DFT results

| Crystal | Case | Functional | Remark | Effective formation energy E_f,eff at T = 300 °C, referenced to the stoichiometric bulk [eV] |
|---|---|---|---|---|
| Si vacancy on the Si-terminated (001) surface of C11b WSi2 | unreconstructed surface, lowest-energy termination | RPBE | not checked against measurements; this ideal face wouldn't be stable in equilibrium; may not be converged with the cell's size | 0.10 |